Crystal	Case	Theory	Remark	Si-H separation at the saddle point for the dissociating bond [Å]	Imaginary frequency of the transition state (magnitude, rigid slab) [cm^-1]	net Bader charge on the adsorbate in the activated complex [e]	ZPE difference between transition state and initial state [eV]
H loss from SiHCl3* to give SiCl3* and H* on the Si-terminated (10-12) facet of TaSi2 already carrying 6.5 I adatoms per nm²	surface cell area 1.53 nm²	rev-vdW-DF2	the barrier may be too high, as the path starts above the reactants' lowest state; the surface itself rearranges; the layer rearranges into a higher form than its reference, and a lower one may exist; the search may have missed a lower arrangement of the layer	1.69	194	-0.37	-0.07